{"formula": "CaCu3O4 (calcium copper oxide)", "sg": "Cmmm", "case": "Sb dopant on a Ca site, 1 out of 4", "xc": "BEEF-vdW", "remark": "doubtful: the moment doesn't fit the electron count, so bands are partly filled on this k-mesh", "total spin magnetic moment of the cell [Bohr magnetons]": 1.35, "max. atomic spin moment m_s [Bohr magnetons]": 0.295}
{"formula": "TlPbBr3", "sg": "Cmcm", "case": "Se substituting for Br (2-fold site), 1 in 18", "xc": "BLYP", "total spin magnetic moment of the cell [Bohr magnetons]": 1, "max. atomic spin moment m_s [Bohr magnetons]": 0.796}
{"formula": "lutetium pyrosilicate", "sg": "P2_1/m", "case": "P dopant on an O site (site 5 of 5), 1 out of 28", "xc": "AM05", "total spin magnetic moment of the cell [Bohr magnetons]": 1, "max. atomic spin moment m_s [Bohr magnetons]": 0.316}
{"formula": "Cs2PoCl2Br4", "sg": "I4/mmm", "case": "S dopant on a Br site, 1 out of 16", "xc": "r²SCAN+rVV10", "total spin magnetic moment of the cell [Bohr magnetons]": 1, "max. atomic spin moment m_s [Bohr magnetons]": 0.693}